Simulation summary

formula  symmetry  functional  result
trigonal KMgPuBr6  P-31c  r2SCAN+rVV10  energy offset ΔE to the next same-spin valence band 0.00 eV; energy offset to the valence-band maximum of the other spin channel 1.77 eV
trigonal BaRhTaO6  P312  r2SCAN  energy offset ΔE to the next same-spin valence band 0.30 eV
trigonal CaMn2As2  P-3m1  r2SCAN  energy offset ΔE to the next same-spin valence band 0.00 eV
CsLi2CeBr6  R-3  r2SCAN+U  energy offset ΔE to the next same-spin valence band 1.49 eV; energy offset to the valence-band maximum of the other spin channel 1.47 eV
monoclinic SrGaOsO5  C2/c  r2SCAN  energy offset ΔE to the next same-spin valence band 0.00 eV
monoclinic Li2NiP2O7  P21  r2SCAN+U  energy offset ΔE to the next same-spin valence band 0.06 eV
monoclinic CeZnB5O10  P21/c  r2SCAN+U  energy offset ΔE to the next same-spin valence band 0.00 eV; energy offset to the valence-band maximum of the other spin channel 2.58 eV
orthorhombic BiMn2O5  Pbam  r2SCAN+U  energy offset ΔE to the next same-spin valence band 0.09 eV
monoclinic CaMn2F10  C2  r2SCAN+U  energy offset ΔE to the next same-spin valence band 0.06 eV
rhombohedral Na3Sc3USe8  R-3m  r2SCAN+rVV10  energy offset ΔE to the next same-spin valence band 0.00 eV
trigonal Ba3CeMn2O9  P-3m1  r2SCAN+U  energy offset ΔE to the next same-spin valence band 0.01 eV
monoclinic CoB2S4O16  P21/c  r2SCAN+U  energy offset ΔE to the next same-spin valence band 0.03 eV
rhombohedral La7TcBr12  R-3  r2SCAN+rVV10  energy offset ΔE to the next same-spin valence band 0.05 eV
triclinic C10H12Cl2CuN4O2  P-1  r2SCAN+rVV10  energy offset ΔE to the next same-spin valence band 0.03 eV
Cs2MoBrCl5  I4mm  r2SCAN+U+rVV10  energy offset ΔE to the next same-spin valence band 0.00 eV
NaMgUBr6  P-31c  r2SCAN+U  energy offset ΔE to the next same-spin valence band 0.00 eV; energy offset to the valence-band maximum of the other spin channel 2.23 eV